We ran r2SCAN on tetragonal nickel palladium aluminum telluride (Ni<sub>2</sub>Pd<sub>9</sub>AlTe<sub>2</sub>) in P4/mmm and found that its incompressibility is 141 GPa. We ran r²SCAN+rVV10 on triclinic K<sub>2</sub>SiC<sub>23</sub>NPF<sub>12</sub> in P1 and found that its incompressibility is 85 GPa.